DFT results

MgAl2Te4 (space group I-4) by PBEsol => volume 31.7 Å³/atom
3R-Ta₂CS₂ by HSE06+D3(BJ) => calculated band gap 0.00 eV
Au1 La1 Pd2 (space group P4/mmm, tetragonal) by PBEsol (remark: without LO-TO splitting) => highest zone-center phonon 156 cm-1
Cu1 Lu1 S1 Se1 (space group P3m1, trigonal) by MS1 => volume 20.8 Å³/atom
Al1 Ca1 Mg1 (space group P6̄2m, hexagonal) by PBEsol (remark: doubtful) => density of states within about 0.2 eV of the Fermi level 0.543 states/eV per atom
Ge1 Sn2 (space group P3m1, trigonal) by r2SCAN+SOC => formation energy 0.08 eV/atom
Fe1 Hg1 Zr2 (space group P4/mmm, tetragonal) by HSE06 (remark: doubtful: it relaxed to a cell whose proportions differ from the given one's by over 8%) => volume 19.6 Å³/atom
Mg1 Se2 Zn1 (space group P4̄m2, tetragonal), under biaxial strain of +1.5% in the (001) plane by PBEsol on HSE06 bands + spin-orbit coupling => electron mobility at 300 K (mean over directions) 422.9 cm²/(V s), electron mobility at 300 K (in the strained plane, on average) 425.1 cm²/(V s), electron mobility at 300 K (normal to the strained plane) 418.3 cm²/(V s), hole mobility at 300 K (mean over directions) 34.96 cm²/(V s), hole mobility at 300 K (in the strained plane, on average) 30.38 cm²/(V s), hole mobility at 300 K (normal to the strained plane) 44.12 cm²/(V s)